{"formula": "Y₂MoTe₃O₁₂", "sg": "Pnma", "xc": "r²SCAN+rVV10", "first-order pressure coefficient of the electronic gap [meV/GPa]": -61.1, "calculated band-gap deformation potential dE_g/d ln V [eV]": 3.60, "calculated dE_g^dir/d ln V [eV]": 3.60, "bulk modulus (K) [GPa]": 59.0}
{"formula": "BaSb₂F₁₂", "sg": "P1̄", "xc": "r²SCAN+rVV10", "first-order pressure coefficient of the electronic gap [meV/GPa]": -5.8, "calculated band-gap deformation potential dE_g/d ln V [eV]": 0.16, "calculated dE_g^dir/d ln V [eV]": 0.16, "bulk modulus (K) [GPa]": 27.5}
{"formula": "SrMg₂CrN₄", "sg": "Pmn2₁", "xc": "r2SCAN", "first-order pressure coefficient of the electronic gap [meV/GPa]": 18.5, "calculated band-gap deformation potential dE_g/d ln V [eV]": -1.97, "calculated dE_g^dir/d ln V [eV]": -1.44, "bulk modulus (K) [GPa]": 106}
{"formula": "BaLaAuTe2Se", "sg": "Cmcm", "xc": "r²SCAN+rVV10", "first-order pressure coefficient of the electronic gap [meV/GPa]": -49.4, "calculated band-gap deformation potential dE_g/d ln V [eV]": 2.21, "calculated dE_g^dir/d ln V [eV]": 0.56, "bulk modulus (K) [GPa]": 44.7}
{"formula": "Ag₂WS₄", "sg": "P4̄2m", "xc": "r²SCAN+rVV10", "first-order pressure coefficient of the electronic gap [meV/GPa]": -55.3, "calculated band-gap deformation potential dE_g/d ln V [eV]": 0.98, "calculated dE_g^dir/d ln V [eV]": 0.60, "bulk modulus (K) [GPa]": 17.7}
{"formula": "Ca₂P₂O₇", "sg": "C2/m", "xc": "r2SCAN", "first-order pressure coefficient of the electronic gap [meV/GPa]": 45.9, "calculated band-gap deformation potential dE_g/d ln V [eV]": -4.52, "calculated dE_g^dir/d ln V [eV]": -4.72, "bulk modulus (K) [GPa]": 98.5}
{"formula": "(NH₄)₂In₂B₂P₄O₁₆(OH)₂", "sg": "P1̄", "xc": "r2SCAN", "first-order pressure coefficient of the electronic gap [meV/GPa]": 83.4, "calculated band-gap deformation potential dE_g/d ln V [eV]": -5.00, "calculated dE_g^dir/d ln V [eV]": -5.00, "bulk modulus (K) [GPa]": 60.0}
{"formula": "Ge₃O₄", "sg": "Pbam", "xc": "r2SCAN", "first-order pressure coefficient of the electronic gap [meV/GPa]": -109, "calculated band-gap deformation potential dE_g/d ln V [eV]": 6.85, "calculated dE_g^dir/d ln V [eV]": 5.56, "bulk modulus (K) [GPa]": 62.7}
{"formula": "CaY₂Te₄", "sg": "Imma", "xc": "r²SCAN+rVV10", "first-order pressure coefficient of the electronic gap [meV/GPa]": -78.6, "calculated band-gap deformation potential dE_g/d ln V [eV]": 2.94, "calculated dE_g^dir/d ln V [eV]": 2.94, "bulk modulus (K) [GPa]": 37.4}
{"formula": "NiSbAsO₆", "sg": "P3̄1c", "xc": "r²SCAN+U", "first-order pressure coefficient of the electronic gap [meV/GPa]": 29.3, "calculated band-gap deformation potential dE_g/d ln V [eV]": -4.39, "fractional change in magnetic moment per fractional change in volume": -0.02, "bulk modulus (K) [GPa]": 150}
{"formula": "YCr(BO₃)₂", "sg": "R3̄", "xc": "r²SCAN+U", "first-order pressure coefficient of the electronic gap [meV/GPa]": 9.5, "calculated band-gap deformation potential dE_g/d ln V [eV]": -1.62, "calculated dE_g^dir/d ln V [eV]": -1.82, "fractional change in magnetic moment per fractional change in volume": 0.13, "bulk modulus (K) [GPa]": 170}
{"formula": "C₂H₅Li₂NO₆S", "sg": "Pna2₁", "xc": "r²SCAN+rVV10", "first-order pressure coefficient of the electronic gap [meV/GPa]": -3.4, "calculated band-gap deformation potential dE_g/d ln V [eV]": 0.12, "calculated dE_g^dir/d ln V [eV]": 0.00, "bulk modulus (K) [GPa]": 36.4}